Simulation summary

When HfZr3O8 [Amm2] (at 5 GPa) is calculated with PBE, the electron effective mass m* is 0.83 m_0. We ran r2SCAN on the gallium indium nitride Ga₂InN₃ [R3, #146] (uniaxially strained by +0.8% along [0001]) and found that its electron effective mass m* is 0.12 m_0. We ran PBEsol on the yttrium scandium indium nitride Y₂Sc₂InN₅ [R3m, #160] (uniaxially strained by -0.75% along [0001]) and found that its electron effective mass m* is 0.34 m_0. We ran GLLB-SC on chalcopyrite N₂NaP (-2.4% equibiaxial strain in (001)) and found that its electron effective mass m* is 0.77 m_0. We ran PBEsol on ordered SrZr₀.₅Ti₀.₅O₃ [P4mm, #99] and found that its electron effective mass m* is 0.63 m_0. When BGeLiO₄ [I-4, #82] ((001) in-plane biaxial strain of +2.4%, no out-of-plane cell relaxation) is calculated with r2SCAN+D3(BJ), the electron effective mass m* is 0.57 m_0. When Hf2ZrGeO8 [Cm] is calculated with LDA, the electron effective mass m* is 0.98 m_0. We ran r2SCAN on the yttrium scandium nitride YSc₂N₃ [Cmcm, #63] and found that its electron effective mass m* is 0.23 m_0. We ran LDA on BrClPt [Cc, #9] ((010) in-plane biaxial strain of +1.5%, no out-of-plane cell relaxation) and found that its electron effective mass m* is 0.58 m_0. When Cs2Ba2Cl5Br [Cmmm] is calculated with LDA, the electron effective mass m* is 0.40 m_0. When ordered Ga₀.₅Al₀.₅N [P3m1, #156] is calculated with MS2, the electron effective mass m* is 0.23 m_0. We ran r2SCAN on rock-salt ClLi [Fm-3m, #225] (+1% equibiaxial strain in (001)) and found that its electron effective mass m* is 0.47 m_0. We ran PBE on YAl3O6 [R3] and found that its electron effective mass m* is 0.41 m_0. When the strontium rhenium hydride Sr₃ReH₇ [P6₃/mmc, #194] (uniaxially strained by +3% along [0001]) is calculated with PBEsol, the electron effective mass m* is 1.00 m_0. When SeZn (F-43m) is measured, the electron mass is 0.16 m_e (cubic). We ran LDA (VWN) on zinc-blende SeZn and found that its electron effective mass m* is 0.08 m_0. When an ultrathin sheet of ordered HfTe₀.₅Se₀.₅S (+0.5% in-plane biaxial strain) is calculated with r2SCAN, the electron effective mass m* is 0.43 m_0. We ran SCAN on the indium aluminum magnesium oxide InAlMgO₄ [R3m, #160] and found that its electron effective mass m* is 0.32 m_0. In experiments on BP (zincblende, F-43m), the electron mass is 0.67 m_e (300 K). When wurtzite BP [P6₃mc, #186] is calculated with PBE+D3(BJ), the electron effective mass m* is 0.34 m_0. When NaLiC2 [Imm2] is calculated with PBE+D4, the electron effective mass m* is 1.19 m_0. When HfO₄Si [P-3m1, #164] (external pressure of 2 GPa) is calculated with PBEsol, the electron effective mass m* is 0.96 m_0. When the indium scandium zinc oxide InScZnO₄ [R3m, #160] (+1.6% equibiaxial strain in (11-20)) is calculated with PBE, the electron effective mass m* is 0.26 m_0. When P2O5 [Fdd2] is calculated with r2SCAN, the electron effective mass m* is 0.53 m_0. When WS2 [P63/mmc] (+2.4% uniaxial strain along [11-20]) is calculated with PBE+D3(BJ) (remark: doubtful), the electron effective mass m* is 0.54 m_0. We ran r2SCAN on CdPbSeTe [P3m1, #156] (remark: doubtful) and found that its electron effective mass m* is 0.36 m_0.